Within DFT (r2SCAN), Sr2PtSn2 in C2/m is found to have a plasma frequency of 3.06 eV, a rms Fermi velocity of 4.87 ×10⁵ m/s, a resistivity times mean free path of 27.8 ×10⁻¹⁶ Ω m², a lowest plasma frequency of 2.09 eV, a highest plasma frequency of 4.07 eV and a resistivity times mean free path along best axis of 16.6 ×10⁻¹⁶ Ω m².